DFT results

Task: estimate the RPBE//r2SCAN+rVV10 result for the reaction Ru(cymene)(chd) → Ru(cymene)* + chd* (Ru(cymene)(chd) = (1,3-cyclohexadiene)(p-cymene)ruthenium) on clean (0001) surface of ruthenium (1.01 nm² cell) (remark: r2SCAN+rVV10 missed its lab check on barriers; a higher saddle may lie on the way; crowded by its periodic images; the adsorbed molecule has a nearly broken bond).
Answer: activation barrier (from the adsorbed state) 0.57 eV

Task: estimate the ωB97M-V//PBE0-D3(BJ) result for the gas-phase reaction Si(vinyl)Cl3 → SiCl3 + vinyl (remark: not checked against measurements).
Answer: bond dissociation enthalpy at 298 K 425.3 kJ/mol, Gibbs energy of reaction at 298 K and 1 bar 372 kJ/mol, Gibbs energy of reaction at 500 K and 1 bar 335 kJ/mol and Gibbs energy of reaction at 700 K and 1 bar 299 kJ/mol

Task: estimate the DFT-r2SCAN result for Pd8In2Se (space group P4/mmm) (r2SCAN structure).
Answer: product ρλ of resistivity and mean free path (constant mean free path, along a) 24.8 ×10⁻¹⁶ Ω m², product ρλ of resistivity and mean free path (constant mean free path, along c) 39.0 ×10⁻¹⁶ Ω m² and product ρλ of resistivity and mean free path (constant mean free path, from the conductivity's mean over directions) 28.2 ×10⁻¹⁶ Ω m²

Q: What does r2SCAN+rVV10 give for Mo_3/1T-HfS2 (monolayer) (remark: this method missed its lab check; reactions weren't searched for, so a lower one may exist)?
A: The energy of a form that breaks surface bonds, relative to the lowest intact form is -1.88 eV.